DFT results

Q: What does LAK on r²SCAN geometries give for a Zn atom (bonded to 5 O; 3.98 Å from the defect) at an O vacancy holding two H (charge 0; as two H on metals; the missing O was bonded to 2 In and 1 Ga; nearest metals In at 2.0 Å, Ga at 2.0 Å, In at 2.9 Å, Ga at 3.6 Å and Ga at 3.9 Å) in amorphous InGaZnO$_{4}$ (remark: such values missed their lab check; a learned potential made the glass; includes a lasting rearrangement of the glass)?
A: The ⁶⁷Zn quadrupolar coupling constant C_Q is 22.7 MHz.

Q: What does r2SCAN give for a Zn atom (neighbours O at 1.96, 1.98, 2.03 and 2.43 Å; H at 1.68 Å; nearest metal Ga at 2.72 Å; 1.68 Å from the defect) at interstitial H (charge -1; as H on metal; nearest metals Zn at 1.7 Å, Ga at 1.7 Å, Zn at 2.9 Å, Zn at 3.0 Å and In at 3.3 Å) in amorphous multicomponent oxide with In, Ga and Zn cations in a mole ratio of 1:1:2 (remark: such values missed their lab check; a learned potential made the glass; usually not the lowest form at this charge; includes a lasting rearrangement of the glass)?
A: The ⁶⁷Zn quadrupolar coupling constant C_Q is 24.1 MHz and the EFG asymmetry parameter η is 0.27.